Calculated properties

MACE-MPA-0 (machine-learned potential) gives the (100) surface of Rb4IrO4 (space group I4/m) (16.3 Å film) (remark: not the ground state) a surface energy σ of 0.4 J/m2. PET-MAD-S 1.6 (machine-learned potential) predicts that the monoclinic C2Nb2V (001) surface (space group C2/m, no. 12) (film thickness 11.0 Å) has a surface energy σ of 2.8 J/m2. r2SCAN+SOC gives the tetragonal RuTa2 (101) surface (space group P4/mmm, no. 123) (film thickness 12.1 Å) a surface energy σ of 3.0 J/m2. r²SCAN gives the (100) surface of D022 VPd3 (space group I4/mmm) (7.6 Å film) (remark: not the ground state; doubtful: it includes the strain energy of another functional's geometry) a surface energy σ of 1.9 J/m2. HSE06 predicts that the monoclinic AgMoZr6 (100) surface (space group C2/m, no. 12) (film thickness 9.3 Å) (remark: doubtful: it includes the strain energy of another functional's geometry) has a surface energy σ of 1.6 J/m2. LDA gives the tetragonal Ag2Zr (100) surface (space group I4/mmm, no. 139) (film thickness 3.5 Å) (remark: doubtful: it includes the strain energy of another functional's geometry) a surface energy σ of 2.0 J/m2. r²SCAN gives the triclinic Pd13Sn2 (100) surface (space group P-1, no. 2) (film thickness 9.0 Å) a surface energy σ of 1.6 J/m2. optPBE-vdW predicts that the tetragonal MgScY2 (110) surface (space group P4/mmm, no. 123) (film thickness 5.0 Å) has a surface energy σ of 1.0 J/m2. r2SCAN+rVV10 gives the monoclinic Cs2HPbSb (010) surface (space group P21/m, no. 11) (film thickness 13.9 Å) a surface energy σ of 0.4 J/m2. vdW-DF-cx predicts that the (111) surface of L12 PuPd3 (space group Pm-3m) (9.3 Å film) (remark: doubtful: it includes the strain energy of another functional's geometry) has a surface energy σ of 1.8 J/m2. mBEEF gives the trigonal Cs2F6Pb (11-20) surface (space group P-3m1, no. 164) (film thickness 12.8 Å) (remark: doubtful: it includes the strain energy of another functional's geometry) a surface energy σ of 0.3 J/m2. HSE12 gives the orthorhombic aluminum orthoarsenate (100) surface (space group Cmmm, no. 65) (film thickness 6.0 Å) (remark: doubtful: it includes the strain energy of another functional's geometry) a surface energy σ of 2.3 J/m2. PBEsol predicts that the (100) surface of SrCa2Pd2 (space group P4/mbm) (7.9 Å film) has a surface energy σ of 0.6 J/m2. SevenNet-l3i5 (machine-learned potential) predicts that the (110) surface of MgCdSSe (space group Pmn21) (10.8 Å film) has a surface energy σ of 0.3 J/m2. PET-MAD-S 1.6 (machine-learned potential) predicts that the tetragonal GaZnZr4 (101) surface (space group P4/mcc, no. 124) (film thickness 6.1 Å) has a surface energy σ of 1.8 J/m2. PBEsol predicts that the monoclinic Ba5Bi5Ga2 (110) surface (space group C2/m, no. 12) (film thickness 9.0 Å) has a surface energy σ of 0.5 J/m2. r²SCAN gives the orthorhombic Ir6Mg5Ti (001) surface (space group Immm, no. 71) (film thickness 19.5 Å) a surface energy σ of 1.8 J/m2. r²SCAN gives the (100) surface of SrRh2SiAs (space group I4mm) (6.2 Å film) a surface energy σ of 1.2 J/m2. r²SCAN predicts that the tetragonal Hf2InMn (110) surface (space group P4/mmm, no. 123) (film thickness 4.4 Å) has a surface energy σ of 1.7 J/m2. r2SCAN+SOC predicts that the rhombohedral Al4Ir2LaPd (10-10) surface (space group R-3m, no. 166) (film thickness 6.1 Å) (remark: doubtful: it includes the strain energy of another functional's geometry) has a surface energy σ of 1.6 J/m2. GAM gives the (010) surface of ZnWO4 (space group P21/c) (7.0 Å film) (remark: doubtful: it includes the strain energy of another functional's geometry) a surface energy σ of 0.2 J/m2. MS-PBEl predicts that the tetragonal ordered K0.2Na0.8I (110) surface (space group I4/mmm, no. 139) (film thickness 9.8 Å) (remark: doubtful: it includes the strain energy of another functional's geometry) has a surface energy σ of 0.0 J/m2. mBEEF gives the orthorhombic B3IrNb (001) surface (space group Cmcm, no. 63) (film thickness 9.5 Å) (remark: doubtful: it includes the strain energy of another functional's geometry) a surface energy σ of 2.5 J/m2. r²SCAN gives the orthorhombic AlIn4P2Sb3 (010) surface (space group Imm2, no. 44) (film thickness 6.6 Å) a surface energy σ of 0.6 J/m2. HSE06 gives the trigonal I6KMnSb (11-20) surface (space group P312, no. 149) (film thickness 15.1 Å) a surface energy σ of 0.1 J/m2. PBEsol gives the tetragonal AsFe2Ni (100) surface (space group I4/mmm, no. 139) (film thickness 7.0 Å) a surface energy σ of 1.9 J/m2. MACE-MPA-0 (machine-learned potential) predicts that the (10-10) surface of Ni2Zn2Ge (space group P-3m1) (10.2 Å film) has a surface energy σ of 1.4 J/m2. LDA gives the tetragonal Ba3N2OZn (110) surface (space group P4/mmm, no. 123) (film thickness 14.4 Å) (remark: doubtful: it includes the strain energy of another functional's geometry) a surface energy σ of 0.6 J/m2. r²SCAN predicts that the (10-10) surface of Ti3Cu4Ge2 (space group P-62m) (15.9 Å film) has a surface energy σ of 2.0 J/m2. HSE06 gives the tetragonal Cu2F8Zr (101) surface (space group I422, no. 97) (film thickness 14.1 Å) a surface energy σ of 0.4 J/m2. PBEsol gives the orthorhombic GePdY2 (010) surface (space group Amm2, no. 38) (film thickness 11.6 Å) a surface energy σ of 1.5 J/m2. LDA gives the tetragonal Al3NiRh2 (110) surface (space group P4/mmm, no. 123) (film thickness 8.4 Å) (remark: doubtful: it includes the strain energy of another functional's geometry) a surface energy σ of 2.2 J/m2.